Computed values

Q: What does GGA-PBEsol give for tetragonal SnZnTe2 [No. 140]?
A: The V/N is 25.8 Å^3/atom.